First-principles data

Within r2SCAN, LaRh6Sn4 in P-6m2, hexagonal is found to have a length of lattice vector a of 7.578 Å and a lattice parameter c of 4.080 Å.
A slab model of the (110) surface of Au3Sn2Sb (thickness: approx. 13 Å, indexing: ordered cell, substitution: Si for outermost Sn) was studied in MS-B86bl, where its workfunction equals 4.8 eV.
As-site Se in BaGe2As2 in P42mc, tetragonal (1-in-16 replacement) was studied in HSE06, where its substitution energy equals -0.1 eV.
Within BEEF-vdW, the (101) face of ordered Hf0.8Ti0.2Zn in P4/mmm, tetragonal (slab thickness = 6.3 Å) is found to have a calculated band gap Eg of 0.0 eV.
Ba2PtPdGa6 in R-3m was studied in MACE-MPA-0 (machine-learned potential), where its formation enthalpy equals -0.5 eV atom⁻¹.
Within PBEsol, Sn-site Li in Cu2ZnSnSe4 in I-42m, tetragonal (1-in-4 replacement) (remark: doubtful: the moment doesn't fit the electron count, so bands are partly filled on this k-mesh) is found to have a total spin moment ms of the cell of 0.526 Bohr magnetons and a largest local magnetic moment (spin contribution) of 0.027 Bohr magnetons.
Within rVV10, As substituting for Sb (site 2 of 3) in SbS in P-3m1 (1 in 24) is found to have a substitution energy of 0.4 eV.
Within HSE06, the (001) face of Li2O in P42/mnm, tetragonal (slab thickness = 4.6 Å) is found to have a γ_surf of 1.3 J/m².
Within r²SCAN+SOC, the (110) face of ThIrBi in F-43m, cubic (slab thickness = 7.2 Å) is found to have an IP of 3.6 eV.
Within r2SCAN, the (100) surface of BaTiNiAs2 in I-4m2 (12.0 Å film) (remark: doubtful) is found to have a workfunction of 3.8 eV.
When LuCuPbSe3 (orthorhombic) is measured, the density is 8.09 g/cm³ (calculated from X-ray cell). LuCuPbSe3 in Cmcm was studied in PBEsol, where its length of lattice vector a equals 3.959 Å, its lattice parameter b equals 13.36 Å, its lattice parameter c equals 10.26 Å, its crystallographic density Dx equals 8.358 g cm⁻³, its average nearest-neighbour interatomic distance equals 2.602 Å and its average nearest-neighbor distance around Pb (CN = 6) equals 3.098 Å.
Within HSE06, the (100) face of Ta3Ge2 in P4/mbm, tetragonal (slab thickness = 13.6 Å) is found to have a calculated band gap Eg of 0.0 eV.
A neutral Cu vacancy in AgCuHgGeSe4 in I-4, tetragonal (32-atom host supercell, chemical potentials taken from the elemental phases) was studied in r²SCAN+D3(BJ)-ATM, where its formation enthalpy equals 0.5 eV.
Mg-site In in MgPtO3 in R3c, rhombohedral (1-in-8 replacement) was studied in MN15-L (remark: doubtful: the moment doesn't fit the electron count, so bands are partly filled on this k-mesh), where its total spin moment ms of the cell equals 0.650 Bohr magnetons and its largest local magnetic moment (spin contribution) equals 0.071 Bohr magnetons.
A neutral Ge vacancy (next to 4 Sn) in Si5Ge2Sn3 in Imm2 (30-atom cell, from the pure elements) was studied in OFR2 (remark: doubtful: it includes the strain energy of another functional's geometry), where its formation enthalpy equals 1.5 eV.
CuAl5 in P4/mmm, tetragonal was studied in r2SCAN, where its average volume per atom equals 15 Å^3/atom.